Within HISS, an O vacancy with 2 N in place of 2 O beside it near the interface of SiO2 on the polar faces of GaN (0.7 Å into the amorphous SiO2 from interface 1, the Ga face, (0001), of GaN against SiO2) (remark: one site in one model; a metastable level in HSE06; involves a charge at which two N have bonded as N2 or its anion; the defect moves or rebonds away from this site; includes a wider rearrangement of the stack; its depth differs with its charge; the same calculation in HSE06 missed its lab check) is found to have a Fermi level position above the GaN VBM where the stable charge state changes between +3 and +2 of 2.04 eV.
a dangling bond on an N atom bonded to three Ga, near Si₃N₄/polar-GaN interfaces (1.0 Å from the Si₃N₄/N-face GaN(0001̄) interface (interface 2), on the GaN side) was studied in HSE06 (remark: one site in one model; a metastable level; the defect moves or rebonds away from this site; a nearby site is lower; a lower state of another sort isn't counted; involves a charge at which the stack's own anions bond to each other; this method failed its lab check on Si and SiC), where its Fermi level position above the GaN VBM where the stable charge state changes between +1 and 0 equals 1.91 eV, its depth of the (+1/0) level below the GaN conduction band minimum equals 1.30 eV, its +1/0 trap level above the valence band edge of amorphous Si3N4 equals 1.63 eV and its CTL (+1/0) depth below the a-Si3N4 CBM equals 2.82 eV.